First-principles data

According to DFT-PBEsol, P_{i} in diamond-cubic Ge (q = -1) (remark: rough, as its electronic state depends on the k-points; the host's gap nearly or wholly closes in this functional; rough, as an atom is too loosely held to be harmonic; sensitive to a small gap between the defect's levels) has a P–Ge bond-stretching force constant (2 nearest Ge neighbours) of 9.9 eV/Å², a spring constant for stretching between phosphorus and the 3rd to 4th closest germanium atoms of 1.4 eV/Å² and a P–Ge stretching force constant for the 5th to 6th nearest Ge atoms of 0.9 eV/Å².